r2SCAN+rVV10 gives orthorhombic SnS2 in Ibam a net magnetization of 0.0 μB per atom.